gas-phase reaction TiBr4 → TiBr3 + Br; PBE0-D3(BJ); d(Ti-Br) to the leaving ligand in the reactant: 2.311 Å; total WMBO to the leaving ligand: 1.12; relaxed force constant of the breaking bond: 223 N/m; Bader charge of the leaving ligand in the reactant: -0.48 e; bond snapping energy (electronic, unrelaxed fragments): 349 kJ/mol
gas-phase reaction TiBr2 → TiBr + Br; PBE0-D3(BJ); d(Ti-Br) to the leaving ligand in the reactant: 2.381 Å; total WMBO to the leaving ligand: 0.85; relaxed force constant of the breaking bond: 181 N/m; Bader charge of the leaving ligand in the reactant: -0.68 e; bond snapping energy (electronic, unrelaxed fragments): 431 kJ/mol